{"compound": "CaFe₄(AsO₄)₂(SO₄)₄", "space_group": "P1̄", "method": "HSE06", "calculated direct gap Eg^dir [eV]": 3.81, "calculated band gap in the presence of spin-orbit coupling [eV]": 3.77}
{"compound": "Ac₂MgHfO₆", "space_group": "R3̄", "method": "PBE0", "cell volume per atom [Å³/atom]": 13.6}
{"compound": "Al₄Mo₂O₉", "space_group": "P3̄c1", "system": "ion: Cu, by: interstitial, directions: 1", "method": "a search for hops corrected in HSE06 (with a learned potential, which alone relaxed some or all structures)", "remark": "here with no correction for the supercell's size", "HSE06-calculated migration energy Em of Cu_i along the easiest route [eV]": 2.38}
{"compound": "YBi₁₅O₂₄", "space_group": "Pm", "method": "r²SCAN", "E_f [eV/atom]": -1.42}
{"compound": "TmAuS₂", "space_group": "Pnma", "method": "HSE06 with spin-orbit coupling where it matters, averaged at 300 K, over all directions", "remark": "without spin-orbit coupling", "⟨mh*⟩ (HSE06) [m_e]": 0.87}
{"compound": "W₂O₇", "space_group": "R3", "method": "r²SCAN", "mass per unit volume [g/cm3]": 5.85, "ΔE vs. competing phases [meV per atom]": 25, "cohesive energy of the solid [eV/atom]": 6.01}
{"compound": "CrFe₂Co₄Pt₉", "space_group": "P4/mmm", "method": "r²SCAN", "mass per unit volume [g/cm3]": 16.13, "ΔE vs. competing phases [meV per atom]": 36, "cohesive energy of the solid [eV/atom]": 5.41, "density of states at the Fermi level [per eV per atom]": 0.74}
{"compound": "SrHfSiO₅", "space_group": "C2/c", "method": "HSE06", "E_f [eV/atom]": -3.31}